At the DFT (LDA) level, W2Nb2S4TeSe3 in Pm (remark: doubtful: it includes the strain energy of another functional's geometry) shows a mixing enthalpy with respect to R3m WNbS2Se2 and R3m WNbS2Te2 of -3.960 meV per atom.